Computed values

Formula; Space group; Theory; Electronic DOS at the Fermi energy [per eV per atom]
Ga4Re; Im-3m; r2SCAN; 0.36
Sc3Pd3In2Sn; Amm2; r2SCAN; 0.45
La2Pd4Sb3Zn; P-4m2; r2SCAN; 0.44
Ti2IrN; R-3m; r2SCAN; 0.71